DFT results

Crystal; Space group; Case; Method; ΔEf [eV per atom]; measured
TeO2; P3221, trigonal; -; r2SCAN+rVV10; -1.09; TeO2 (P41212): formation enthalpy -77.3 kcal/mol (298 K)
AlN; Pbca, orthorhombic; -; DFT-r2SCAN; -1.59; AlN (P63mc): formation enthalpy -76.5 kcal/mol (298 K)
Y2Ni2O7; Imma, orthorhombic; -; DFT-r2SCAN; -2.23; -
LiAl2TaW2N6; Cmcm; -; DFT-r2SCAN; -1.17; -
Hf2TaNbC4; I-4m2, tetragonal; -; DFT-r2SCAN; -0.90; -
MgCd3GeS6; Cc, monoclinic; -; DFT-HSE06; -0.81; -
Ti4WGe5Sb5; P4/nmm; -; DFT-r2SCAN; -0.31; -
W7Fe8RuSi8; F-43m; -; DFT-r2SCAN; -0.12; -
Ca2Ni9B; P6/mmm; -; DFT-r2SCAN; -0.18; -
Nb6C3P2SI; R3m, rhombohedral; -; r2SCAN+D3; -0.82; -
Ca4Zr4N7; R3m, rhombohedral; -; DFT-r2SCAN; -1.61; -
Ti3TaIr2O; Fd-3m, cubic; -; DFT-r2SCAN; -1.34; -
Ti12Tl5C8; R3m, rhombohedral; -; DFT-r2SCAN; -0.75; -
ZnSiAs2; P-42c; -; DFT-r2SCAN; -0.26; ZnSiAs2 (I-42d): formation enthalpy -92.9 kJ/mol
Sc12Co2Ru2IrSn; Immm, orthorhombic; -; DFT-r2SCAN; -0.48; -
Li7Be4Mo9Si14N36; Cm, monoclinic; -; r2SCAN+rVV10; -1.18; -
Mg2V2O7; C2/m; -; DFT-r2SCAN; -2.77; Mg2V2O7 (triclinic, P-1): formation enthalpy -2835.9 kJ/mol (298 K)
Hf12O23; Cm, monoclinic; non-spin-polarized; DFT-r2SCAN; -3.68; -
NiPd2Au2; I4/mmm, tetragonal; -; r2SCAN+rVV10; -0.04; -
Li2TaO3; Immm, orthorhombic; -; DFT-r2SCAN; -2.57; -
InTaF6; Ia-3; -; DFT-r2SCAN; -3.13; -
UB6O12; R-3, rhombohedral; -; r2SCAN+rVV10; -2.65; -
Cs2LiAlAs2; Ibam; -; r2SCAN+rVV10; -0.80; -
YBiAlRhO6; P-1, triclinic; -; DFT-r2SCAN; -2.33; -